DFT results

Q: What does B3LYP-D4/C-PCM with no outer waters give for the [Ce(C₆H₄NO₂)(H₂O)₇]²⁺ complex in water (capped square antiprismatic, doublet, ligand bound by 1 carboxyl O and 1 ring N; ligand, in any protonation state: picolinate)?
A: The O-H bond distance (most positive H) is 0.970 Å, the ZPE is 678.9 kJ mol⁻¹ and the coordination number of cerium is 9.

Q: What does B3LYP-D4/C-PCM with no outer waters give for the [Au(C₂H₈N₂)(OH)(H₂O)]²⁺ complex in water (square planar, singlet, ligand bound by 2 amine N; ligand, in any protonation state: ethylenediamine)?
A: The O-H bond distance (most positive H) is 0.977 Å, the ZPE is 410.9 kJ mol⁻¹ and the coordination number of gold is 4.

Task: estimate the B3LYP-D4/C-PCM with no outer waters result for the [Cu(NH₂OH)₃]⁺ cation in water (trigonal planar, singlet, ligand bound by 3 amine N, protonated at O on N ×3; ligand, in any protonation state: hydroxylamine).
Answer: O-H bond distance (most positive H) 0.975 Å, ZPE 335.9 kJ mol⁻¹ and coordination number of copper 3

Q: What does B3LYP-D4/C-PCM with no outer waters give for [Sb(H₂PO₄)(OH)₅]⁻ in aqueous solution (octahedral, singlet, ligand bound by 1 phosphoryl O, protonated at phosphoryl O ×2; ligand, in any protonation state: phosphate)?
A: The O-H bond distance (most positive H) is 0.972 Å, the ZPE is 277.9 kJ mol⁻¹ and the coordination number of antimony is 6.

Q: What does B3LYP-D4/C-PCM with no outer waters give for aqueous [Ru(C2HO4)(H2O)5]⁺ (octahedral, singlet, ligand bound by 1 carboxyl O, protonated at carboxyl O; ligand, in any protonation state: oxalate)?
A: The O-H bond distance (most positive H) is 0.972 Å, the ZPE is 432.7 kJ mol⁻¹ and the coordination number of ruthenium is 6.

Q: What does B3LYP-D4/C-PCM with no outer waters give for the [Cr(C₂H₇O₇P₂)(H₂O)₅]²⁺ complex in water (octahedral, quartet, ligand bound by 1 phosphoryl O, protonated at alcohol O and phosphoryl O ×3; ligand, in any protonation state: 1-hydroxyethane-1,1-diphosphonate)?
A: The O-H bond distance (most positive H) is 0.973 Å, the ZPE is 649.5 kJ mol⁻¹ and the coordination number of chromium is 6.

Task: estimate the B3LYP-D4/C-PCM with no outer waters result for aqueous [Ni(HO2)(H2O)5]²⁺ (octahedral, quartet, ligand bound by 1 O, protonated at O; ligand, in any protonation state: peroxide) (remark: a ligand is largely a radical, so the oxidation state is only formal).
Answer: O-H bond distance (most positive H) 0.973 Å, ZPE 372.3 kJ mol⁻¹ and coordination number of nickel 6

Task: estimate the B3LYP-D4/C-PCM with no outer waters result for [Sn(C₆H₄O₂)(OH)₃(H₂O)]⁻ in aqueous solution (octahedral, singlet, ligand bound by 2 phenolic O; ligand, in any protonation state: catecholate).
Answer: O-H bond distance (most positive H) 0.972 Å, ZPE 391.3 kJ mol⁻¹ and coordination number of tin 6

Task: estimate the B3LYP-D4/C-PCM with no outer waters result for [Ta(C₆H₁₀NO₄)(OH)₂(H₂O)] in aqueous solution (distorted pentagonal bipyramidal, singlet, ligand bound by 2 alcohol O, 1 amine N and 1 carboxyl O; ligand, in any protonation state: bicinate).
Answer: O-H bond distance (most positive H) 0.971 Å, ZPE 584.8 kJ mol⁻¹ and coordination number of tantalum 7

Q: What does B3LYP-D4/C-PCM with no outer waters give for [CrO₃(H₃PO₄)] in aqueous solution (tetrahedral, singlet, ligand bound by 1 phosphoryl O, protonated at phosphoryl O ×3; ligand, in any protonation state: phosphate)?
A: The O-H bond distance (most positive H) is 0.977 Å, the ZPE is 156.4 kJ mol⁻¹ and the coordination number of chromium is 4.